First-principles data

* Li4Sr3P4 (Immm, orthorhombic): HSE06 calculated minimum direct band gap 0.93 eV
* Te17Se12 (P1, triclinic): HSE06 calculated minimum direct band gap 1.02 eV
* MnUO4 (Cmmm, orthorhombic): HSE06 calculated minimum direct band gap 2.42 eV, density ρ 7.55 g/cc, energy above the convex hull of competing phases 22 meV/atom; vs measured: MnUO4 (Imma): density 7.38 g/cm³ (directly measured, about 2% below X-ray density)
* SiAs4Se8 (P-4, tetragonal): HSE06 calculated minimum direct band gap 2.02 eV
* PbGa2O4 (Ama2, orthorhombic): HSE06 calculated minimum direct band gap 4.80 eV
* Ba2PCl (R-3m, rhombohedral): HSE06 calculated minimum direct band gap 1.95 eV, density ρ 3.97 g/cc, energy above the convex hull of competing phases -58 meV/atom; vs measured: density 4.01 g/cm³ (anti-α-NaFeO2 type)
* Ba(BrO3)2·H2O (C2/c, monoclinic): HSE06 calculated minimum direct band gap 6.10 eV
* Li3LaAs2 (P-3m1): HSE06 calculated minimum direct band gap 1.36 eV, density ρ 4.48 g/cc, energy above the convex hull of competing phases -23 meV/atom
* SrGeSe2 (Pmc21, orthorhombic): HSE06 calculated minimum direct band gap 1.21 eV
* Rb2TeS4 (C2, monoclinic): HSE06 calculated minimum direct band gap 2.34 eV
* Cs3TlF6 (I4/mmm, tetragonal): HSE06 calculated minimum direct band gap 5.92 eV
* MgGa2GeN4 (I-42m, tetragonal): HSE06 calculated minimum direct band gap 3.40 eV